First-principles data

A Zn atom (bonded to 4 O; 3.03 Å from the defect) at an O vacancy holding one H (charge +1; as H on metal; the missing O was bonded to 1 In, 1 Ga and 1 Zn; nearest metals Ga at 1.9 Å, Zn at 2.3 Å, In at 2.6 Å, Zn at 3.0 Å and In at 3.5 Å) in amorphous In-Ga-Zn-O (In:Ga:Zn = 4:2:3) was studied in r2SCAN (remark: not checked against measurements; a learned potential made the glass; without the cell's charged background, about 0.2 eV higher per unit of positive charge; with the core hole its sign may differ), where its Zn 1s binding energy shift in the initial-state approximation, relative to the Zn mean in the pristine film equals 0.57 eV and its Zn 1s binding energy shift in the initial-state approximation, relative to the same atom without the defect equals 0.19 eV.